Calculated properties

[harmonic transition-state theory on RPBE//rev-vdW-DF2] the reaction CH3CHCH3* → CH3CCH3* + H* on Al/Cu-terminated η2-CuAl(001) (axes b < c < a): log10 k_fwd (s⁻¹) at 200 °C = -2.2, log10 k_fwd (s⁻¹) at 300 °C = 0.5, log10 k_fwd (s⁻¹) at 400 °C = 2.5, 300 °C reverse rate constant per site at unit coverages, log10(k/s⁻¹) = 6.5
[rev-vdW-DF2 with HSE06 band edges] zinc-blende ZnS (F-43m), interstitial Cr, with the pure elements as reservoirs (remark: a lower state may be missing; not checked against measurements): defect formation enthalpy with the Fermi energy at midgap = 2.51 eV, preferred defect charge q with the electron chemical potential at mid-gap = 1 e
[r2SCAN meta-GGA] InGaZnO₄ (IGZO) (P2/m, No. 10), (W_{In}–Oᵢ) defect complex, cations ordered, In site, first shell of 6 O with mean distance 2.19 Å, m_tot = 1 μB at q = +2 and 0 μB at q = +1, metastable (not lowest-energy) state at q = +1 (remark: one charge is never the lowest (negative U); this method missed its lab check): transition level ε(+1/+2) measured from the VBM = 0.21 eV, transition level ε(+1/+2) measured down from the CBM = 1.58 eV
[r2SCAN meta-GGA] substitutional aluminum (Al_Zn) near the interface in an amorphous Al₂O₃-on-InGaZn₄O₇ stack, both layers amorphous, z = 6.9 Å into a-InGaZn₄O₇ (z = 0 at interface 2), bonding neighbors: 4 O (remark: one site in one model; shallow levels aren't counted): most stable charge state over the full EF range of the a-InGaZn₄O₇ bandgap = 1 e
[detailed balance with unit sticking on RPBE//rev-vdW-DF2] AlI on Al-terminated NiAl(100) (remark: the same calculation in rev-vdW-DF2 missed its lab check on binding energies): log10 of the desorption rate constant in s⁻¹ at 200 °C = -10.0, log10 of the desorption rate constant in s⁻¹ at 300 °C = -5.5, log10 of the desorption rate constant in s⁻¹ at 400 °C = -2.3
[r2SCAN meta-GGA] sapphire (alumina), (La_{Al}–V_{O}) defect complex, N↑ − N↓ equivalent to 1 μB at q = +1 and 0 μB at q = 0 (remark: such energies were too low in their lab check): vertical transition energy for radiative electron capture, initial charge state +1 = 1.76 eV, vertical optical ionization energy, electron to the conduction band, initial charge state 0 = 4.54 eV, vertical photoluminescence energy for hole capture at charge 0 = 2.61 eV, vertical photoionisation energy for hole release from charge state +1 = 5.39 eV
[rev-vdW-DF2//r²SCAN+rVV10] unpassivated clean GaSb(110) surface, neutral P atom on Sb's site, 1.58 nm² supercell (remark: r2SCAN+rVV10 missed its lab check): segregation energy from the sixth atomic layer to the top atomic layer, negative if favourable = 0.23 eV, subsurface segregation energy from layer 6 to layer 2, negative if favored = -0.05 eV, E_seg(6→3), negative = favourable = 0.07 eV, E_seg, 6th → 4th layer (negative if favorable) = -0.01 eV
[transition-state theory on rev-vdW-DF2//r²SCAN+rVV10] H/InN(0001), with the reaction site excluded from the H coverage, reaction AlCH3(g) + NH2* → NH(AlH(CH3))* (insertion in a surface bond) at a surface In atom, 3/4 ML H, with an H-terminated In neighbour, 1.30 nm² supercell (remark: not checked against measurements; its electronic state is in doubt; the path was followed in a higher electronic state; the surface has already gained unpaired spins; the surface rearranged as it relaxed): log10 k (s⁻¹) for barrier crossing from the adsorbed state, 400 °C = 4.1, log10 k (s⁻¹) for barrier crossing from the adsorbed state, 550 °C = 5.8, log10 k (s⁻¹) for barrier crossing from the adsorbed state, 700 °C = 7.0
[PBE0-D3(BJ) on r²SCAN+rVV10 geometries] amorphous-phase As₂Se₃, one NH3 molecule, at the limiting aperture of a single model cell, centered 1.48 Å from the closest atom of the undeformed glass, with a nearest contact of 2.31 Å from diffusant H to network Se (remark: not checked against measurements; a learned potential made the glass; one of the path's saddles is unconfirmed, so the barrier may be too low; a lower path may be missing): activation energy for permeation, from the gas phase to the top of the easiest path through the glass = 0.52 eV, migration barrier from the lowest-energy site to the highest saddle point on the most favorable path through the glass = 1.09 eV
[PBEsol ΔSCF on r²SCAN+rVV10 geometries] amorphous Si₂N₂O terminated with 1.7 NH₂, 3.4 OH and 3.4 NH per nm², O atom (bonded to N of the surface; accepting an H bond from O) of reacted O3 (split into O2 (on Si) and H2NO (with NH2 from the slab, with no bond to the surface)), surface coverage 0.85 nm⁻² (remark: not checked against measurements; one small patch, and a learned potential made the glass; the surface is metastable, as it has a lower form; other products may be lower; less sure, as electrons probably drifted into a level that the hole pulls down): O 1s binding energy shift relative to O bonded to O in gas-phase O₃ = -3.38 eV
[PBEsol ΔSCF on r²SCAN+rVV10 geometries] OH-terminated α-quartz SiO₂(0001) with 9.7 OH nm⁻² as geminal silanols, surface O atom (bonded to H, and to S of the adsorbate; accepting an H bond from O, donating an H bond to O; 0.7 Å above the adsorbate-free surface's top heavy atom) beside reacted atomic S (turned into HOS (with OH from the slab, on Si)), surface coverage 0.70 nm⁻² (remark: its lab check passed, but had no case like this; other products may be lower): O 1s binding energy (referenced to the vacuum level of the adsorbate-free surface, calibrated to one measured line) = 538.57 eV, ΔBE(O 1s) vs. the substrate peak = 0.60 eV
[transition-state theory on HSE06-D3(BJ)//r²SCAN+rVV10] otherwise unpassivated InSb(110) surface, reaction Cl* + H* → HCl(g) (recombinative desorption) at two bonded surface atoms (In-Cl and Sb-H), 1.80 nm² supercell (remark: r2SCAN+rVV10 missed its lab check on barriers): log10 k (k in s⁻¹) at 300 °C = 2.8, log10 k (k in s⁻¹) at 400 °C = 4.3, log10 k (k in s⁻¹) at 500 °C = 5.4
[HSE06 on r²SCAN+rVV10 geometries] cation-codoped polar orthorhombic HfO₂ containing La (6.25% of cation sites) and Nb (6.25% of cation sites), (001) film, -2% biaxial strain, one Hf₂₈La₂Nb₂O₆₄ SQS (remark: not checked against measurements): calculated bandgap energy (counting any defect levels) = 4.61 eV
[a mean-field microkinetic model on optB88-vdW//rev-vdW-DF2 (worse than guessing on published processes)] thermal ALD of W on W(110) from WH2Cp2, then O2, then CH3OH, doses: 10 Pa for 2 s then 100 Pa for 10 s then 100 Pa for 10 s, with 5 s purges (remark: this model missed its lab check; the precursor already loosens a ligand as it lands; the model has no sink for the precursor's carbon, so any that stays limits growth; saturation is unsure, as dense layers rebuild the surface; no growth of W; that may be false, as this functional puts deposition too far uphill; a gap in growth may be false, as a full layer can jam in the model): net W deposition per ALD cycle at 300 °C = 0.017 atoms/nm², net W deposition per ALD cycle at 400 °C = 0.032 atoms/nm²
[PBEsol ΔSCF on r²SCAN+rVV10 geometries] monoclinic HfO₂(1̄11) hydroxylated to 2.3 bridged and 2.3 terminal OH groups/nm², Cl atom (in Cl4W; bonded to W) of the adsorbed product of the step O-H* + WCl5 → O-WCl4* + HCl, surface coverage 0.76 nm⁻² (remark: its lab check passed, but had no case like this; the product may have lower forms): Cl 2p3/2 binding energy (referenced to the vacuum level of the adsorbate-free surface, calibrated to one measured line) = 203.49 eV
[LAK + defect scattering theory] AlCu₃ (Pmmn, No. 59), (Oᵢ–V_{Cu}) defect complex, vacancy at the Cu 2b Wyckoff site, a axis shorter than b axis (remark: not checked against measurements): direction-averaged residual resistivity per atomic percent in the dilute limit = 12.8 μΩ cm per at.%
[r2SCAN meta-GGA] BP:Ge (F-43m, N_Ge = 6.7×10²⁰ cm⁻³, 1.56% of P sites), periodic dopants in the neutral charge state, lattice vectors of the r2SCAN-relaxed undoped host, spin-orbit effects omitted (remark: not checked against measurements): Fermi level position below the VBM in a rigid-band model of the undoped host with the same number of holes = 0.229 eV, Fermi-level density of states N(EF) for the same number of holes in rigid host bands = 4.5e+21 per eV per cm³
[DD-r²SCAN] monoclinic gallium oxide, (Be_{Ga}–Liᵢ) defect complex, lowest-energy structure taken separately for each charge (remark: not checked against measurements): ΔV_rel (q = +1, EF = EV) = 1.8 Å3, relaxation volume for q = +1, EF at the CBM = 9.0 Å3
[RPBE//rev-vdW-DF2] HCO adsorbate on Ir(211) precovered with ethylcyclopentadienyl at an areal density of 1.6 nm⁻², supercell area of 1.82 nm² (remark: the same calculation in rev-vdW-DF2 missed its lab check on clean surfaces): formation energy w.r.t. CH₄(g) + H₂O(g) + H₂(g) = 1.25 eV
[r²SCAN+rVV10] 6-layer stack of MoS₂ in AbA BcB CaC AbA CaC BcB stacking, stacking listed bottom to top, anions in uppercase (remark: not checked against measurements): site-averaged electrostatic potential difference φ_2 − φ_1 (layers indexed bottom to top) = -46.7 mV, interlayer charge transfer (electrons moving from layer 1 up to layer 2) = 1.67 ×10¹² cm⁻², site-averaged electrostatic potential difference φ_3 − φ_2 (layers indexed bottom to top) = -55.9 mV, interlayer charge transfer (electrons moving from layer 2 up to layer 3) = 1.76 ×10¹² cm⁻², site-averaged electrostatic potential difference φ_4 − φ_3 (layers indexed bottom to top) = -55.1 mV, interlayer charge transfer (electrons moving from layer 3 up to layer 4) = 1.78 ×10¹² cm⁻²
[HSE06 on r²SCAN+rVV10 geometries] polar orthorhombic (Pca21) ZrO2 with Ga on 6.25% of the cation sites and compensating vacancies on 1.56% of the O sites, (001) film at -2% biaxial strain, one quasi-random Zr30Ga2O63 cell, uniform polarization reversal with the polar and spacer layers swapping roles (remark: not checked against measurements; probably an upper bound): polarisation switching barrier = 33.3 meV per formula unit
[rev-vdW-DF2] Al(C₂H₅)₃* on Al/Sc-terminated Al₃Sc(111) bearing 2.5 pre-adsorbed N,N′-dimethylacetamidinate (Me-amd) ligands per nm², 2.03 nm² cell, Me-amd: N,N'-dimethylacetamidinate (remark: this method missed its lab check on clean surfaces; the layer rearranges into a higher form than its reference, and a lower one may exist): adsorption energy E_ads (negative = bound) = -0.79 eV
[harmonic transition-state theory on optB88-vdW//rev-vdW-DF2] the reaction CH3O* → CH3* + O* on Rh(100) (remark: the same calculation in rev-vdW-DF2 missed its lab check on barriers): log10 k_fwd (s⁻¹) at 200 °C = -1.7, log10 k_fwd (s⁻¹) at 300 °C = 1.0, log10 k_fwd (s⁻¹) at 400 °C = 2.9, 300 °C reverse rate constant per site at unit coverages, log10(k/s⁻¹) = -1.2
[B3LYP-D4/C-PCM] aqueous-phase scission by H₂PO₄⁻ of the Si–O linkage in the Si(OH)₃–OB(OH)₃⁻ cluster representing borosilicate glass, 1 M etchant, 3 more waters treated explicitly, associative channel (remark: this method missed its lab check; continuum solvation is poor at so high a charge): ΔG at 25 °C from the lower to the upper of the two points defining the ωB97M-V barrier = 70.6 kJ/mol
[r²SCAN on HSE06 geometries] monoclinic zirconia (P2₁/c, No. 14), (Al_{Zr}–Si_{Zr}) defect complex, charge 0, spin 1/2, about C1 symmetry, nucleus: O with 1 O at 2.12 Å and 3 Zr at 2.16 to 2.22 Å, with the most spin (remark: a lower, rearranged state exists; in a test radical the isotropic part was over 25% off the all-electron value): isotropic hyperfine interaction with the oxygen-17 nucleus = -107 MHz, ¹⁷O anisotropic HFCC A_aniso (A∥ = A_iso + 2A_aniso) = -86.7 MHz
[HSE06 on r²SCAN geometries] amorphous indium gallium oxide with an atomic In:Ga ratio of 1:5, O atom (bonded to 2 In and 2 Ga; 2.59 Å from the defect) at interstitial H (charge -1; as H on metal; nearest metals Ga at 1.6 Å, Ga at 2.3 Å, Ga at 2.4 Å, Ga at 2.9 Å and In at 3.2 Å) (remark: such values missed their lab check; a learned potential made the glass; usually not the lowest form at this charge): nuclear quadrupole coupling constant C_Q of ¹⁷O = -3.30 MHz
[binary-encounter-Bethe (BEB) theory on G0W0 levels//ωB97X-D3(BJ)] gaseous BaBr, name: barium monobromide (remark: this method missed its lab check; too low, as an outer core shell is left out): peak electron-impact TICS = 11.6 Å²
[PBEsol with a finer k-mesh on r²SCAN+rVV10 geometries] MFM capacitor at V = 0 (film: Pca21 Hf₀.₅Zr₀.₅O₂ (001), both electrodes: TaC (111) with C termination), 8 cation planes thick, ordered alloy, rock-salt TaC strained to fit the film, single domain, polarization counted from cubic fluorite (remark: the same calculation in HSE06 missed its lab check; an electrode reconstructed; an interface reacted): electron Schottky barrier height with polarization pointing toward the interface = 2.35 eV, Schottky barrier for holes ΦBp (P toward the contact) = 1.74 eV
[r2SCAN meta-GGA] Ge (Fd-3m) doped with 1.56 at.% substitutional Mg (6.8×10²⁰ cm⁻³), neutral dopants arranged periodically, fixed undoped r2SCAN cell, without spin-orbit interaction, Ec evaluated at L (remark: the same calculation in HSE06 missed its lab check; the band is ill-defined at some k-points; the Fermi level is uncertain): absorption-edge blueshift = 0.715 eV
[HISS] As dangling bond (backed by two Ga and one In) with Se in place of the As near the interface of Al2O3 on In0.5Ga0.5As(110), distance into In₀.₅Ga₀.₅As from interface 1: 0.6 Å (upper (110) face of In₀.₅Ga₀.₅As, Al₂O₃ overlayer) (remark: one site in one model; the defect moves or rebonds away from this site; not checked against measurements): passivation reaction energy (negative if exothermic) exchanging atoms with trigonal Se and grey As (Fermi level at mid-gap of In0.5Ga0.5As) = -0.74 eV
[PBEsol on HSE06 geometries] hexagonal GaN, Tc at the Ga position, charge +2, spin 1, about C3v symmetry, nucleus: Ga with 4 N at 1.94 to 1.95 Å, 5.24 Å from the atom with the most spin (remark: the isotropic part lacks core polarization): ⁶⁹Ga isotropic hyperfine coupling = -1.35 MHz, b(⁶⁹Ga) (axial hf term, A∥ = a + 2b) = 0.15 MHz
[HSE06 ΔSCF on r²SCAN geometries] amorphous gallium zinc oxide with an atomic Ga:Zn ratio of 1:1, metal atom (of those within 4 Å) whose 1s level changes most at an O vacancy (charge +2) (remark: not checked against measurements; a learned potential made the glass; most sites include a lasting rearrangement of the glass): 1σ width of the Zn 2p core-level shift (CLS) distribution for the 27 sites where that species is Zn = 0.47 eV